Calculated properties

## orthorhombic K2 Pt1 Te2 (Cmc2₁, No. 36)
r2SCAN meta-GGA results
formation energy: -0.95 eV per atom

## rhombohedral Cu2 Ge1 Sr1 (R-3m, No. 166)
r2SCAN meta-GGA results
resistivity from phonons at 300 K (in the basal plane): 16.91 μΩ cm
resistivity from phonons at 300 K (along c): 54.71 μΩ cm
electron-phonon coupling constant λ: 0.480
electrons' mean free path at 300 K: 7.884 nm

## Rb2In2As2O (C2/m)
DFT (PBEsol) results
volume: 27.1 Å³ per atom

## Si4GeSn3 (Cmm2)
rev-vdW-DF2 results
density of states within about 0.2 eV of the Fermi level: 0.033 states/eV per atom

## Al4BP5 (R3m)
revPBE0 results
theoretical band gap: 2.66 eV

## monoclinic O12 Ta2 Y5 (C2/m, No. 12)
r2SCAN meta-GGA results
density: 6.509 g/cm³
mean distance to the nearest neighbour: 2.126 Å
lattice constant a: 12.37 Å
lattice constant b: 5.853 Å
lattice constant c: 7.373 Å
β of the conventional cell: 107.4 °

## cubic MgTi₂O₄
WC results
density of states within about 0.4 eV of the Fermi level: 0.581 states/eV per atom

## Sn3Ge5 (P-43m)
r2SCAN meta-GGA results
formation energy: 0.05 eV per atom

## trigonal S3 Si1 Tl1 (P-31m, No. 162)
vdW-DF3-opt1 results
lowest optical phonon at the zone centre (negative if imaginary): 24.87 cm⁻¹

## rhombohedral Al5 As2 N2 Sb1 (R3m, No. 160)
r2SCAN meta-GGA results
remark: without LO-TO splitting
highest zone-center phonon frequency: 726 cm⁻¹

## orthorhombic Ag8 Co1 Cu1 (Cmmm, No. 65), in the unit cell of CoCuPt₈
EAM (force field) results
remark: without LO-TO splitting
highest zone-center phonon frequency: 259 cm⁻¹

## monoclinic Nb1 O6 Sn1 Ta1 (Cm, No. 8), -1% equibiaxial strain in (001)
DFT (PBEsol) results
energy relative to the unstrained cell: 1.825 meV/atom
mean in-plane stress, positive in tension: -2.012 GPa